Simulation summary

Formula, Case, Method, Remark, "Core-level Ru 3d5/2 binding energy (from the Fermi level, calibrated to one measured line) [eV]", Core-level Ru 3d5/2 binding-energy shift (relative to the substrate's own line) [eV]
clean (0001) surface of ruthenium, "surface Ru atom (bonded to 9 Ru, and to C and Ru of the adsorbate; 0.2 Å above the adsorbate-free surface's top heavy atom; one of 2 alike) beside reacted RuCpEt(CO)2 (split into C8H10ORu (on Ru) and CO (on Ru)), coverage 0.99 per nm²", PBEsol ΔSCF on r²SCAN+rVV10 geometries, "its lab check passed, but had no case like this; other products may be lower", 279.75, -0.24